| Compound | Symmetry | Method | Formation energy from the elements [eV per atom] |
|---|---|---|---|
| SrSiN2 | I-42d | DFT-r2SCAN | -1.33 |